GGA-PBEsol run on cubic ZnS, under biaxial strain of +1% in the (001) plane finished: lowest zone-centre optic mode frequency (negative when imaginary) = 274.8 1/cm, average high-frequency dielectric constant = 6.071, long-wavelength refractive index n∞ averaged over polarisation directions = 2.464, birefringence Δn (ne − no) = -0.018 [experiment: unstrained ZnS (cubic, F-43m): electronic permittivity 5.13; unstrained ZnS (wurtzite, P63mc): size of the birefringence 0.004 (single crystal, at 1400 nm); unstrained ZnS (β, F-43m): refractive index 2.4]
MACE-MPA-0 (machine-learned potential) run on NaAlHf2O6 (#123) finished: lowest zone-centre optic mode frequency (negative when imaginary) = -325.9 1/cm
LDA run on SiGe (#25), under biaxial strain of -1.5% in the (001) plane finished: lowest zone-centre optic mode frequency (negative when imaginary) = 69.37 1/cm
r²SCAN run on Ge3Si (P2/m) finished: lowest zone-centre optic mode frequency (negative when imaginary) = 65.87 1/cm
SevenNet-l3i5 (machine-learned potential) run on NaBiHf2O6 (Fm-3m) finished: lowest zone-centre optic mode frequency (negative when imaginary) = -266.8 1/cm
PET-OMAD-S (machine-learned potential) run on Hf4VTa5Si6 (P3) finished: lowest zone-centre optic mode frequency (negative when imaginary) = 61.44 1/cm
PET-OMat-S (machine-learned potential) run on IrCo2Ni (R-3m) (remark: not the ground state) finished: lowest zone-centre optic mode frequency (negative when imaginary) = 87.00 1/cm
LDA run on Sn2BiTaO6 (I4/m) finished: lowest zone-centre optic mode frequency (negative when imaginary) = -195.2 1/cm
AM05 run on C, free-standing 2D crystal, uniaxial strain εyy = +1%, y in-plane and ⊥ shortest lattice vector finished: lowest zone-centre optic mode frequency (negative when imaginary) = 878.1 1/cm
LDA run on tetragonal SiS2, uniaxial [100] strain of -4.5% finished: lowest zone-centre optic mode frequency (negative when imaginary) = 119.2 1/cm
MACE-MPA-0 (machine-learned potential) run on Fe7Co (#71) finished: lowest zone-centre optic mode frequency (negative when imaginary) = 122.1 1/cm
WC run on L12 Ni3Ge (#221) finished: lowest zone-centre optic mode frequency (negative when imaginary) = 140.4 1/cm
PET-OMat-S (machine-learned potential) run on Sn2CdSeTe2 (P3m1) finished: lowest zone-centre optic mode frequency (negative when imaginary) = 41.06 1/cm
SevenNet-l3i5 (machine-learned potential) run on AgCu3Ni2Sn2 (#6) finished: lowest zone-centre optic mode frequency (negative when imaginary) = 45.98 1/cm
PET-MAD-S 1.6 (machine-learned potential) run on Ga4P2AsSb (Cm) finished: lowest zone-centre optic mode frequency (negative when imaginary) = 60.50 1/cm
PET-OMat-S (machine-learned potential) run on Ni4SiTi3 (#6) finished: lowest zone-centre optic mode frequency (negative when imaginary) = 95.68 1/cm
GGA-PBE run on TeSe5 (#5), P = 3 GPa finished: lowest zone-centre optic mode frequency (negative when imaginary) = 48.59 1/cm
PW91 run on hcp Ru (#194), under biaxial strain of -1.6% in the (10-10) plane finished: lowest zone-centre optic mode frequency (negative when imaginary) = 200.9 1/cm
PBEsol+D3 run on Cd2SSe (#115), under uniaxial strain of +2% in the [100] direction, other dimensions fixed finished: lowest zone-centre optic mode frequency (negative when imaginary) = 45.82 1/cm
PBE+D3(BJ) run on ZnAl2SnO6 (#164), under biaxial strain of +1% in the (0001) plane finished: lowest zone-centre optic mode frequency (negative when imaginary) = 60.33 1/cm
LDA run on WMoS4, free-standing 2D crystal finished: lowest zone-centre optic mode frequency (negative when imaginary) = 146.3 1/cm
GGA-PBEsol run on calcite-type GaBO3 finished: lowest zone-centre optic mode frequency (negative when imaginary) = 214.9 1/cm
GFN1-xTB (tight binding) run on BN (F-43m), +1.5% uniaxial strain along [111] finished: lowest zone-centre optic mode frequency (negative when imaginary) = 967.5 1/cm
revPBE run on CdCo3O4 (#221) (remark: not the ground state) finished: lowest zone-centre optic mode frequency (negative when imaginary) = -70.59 1/cm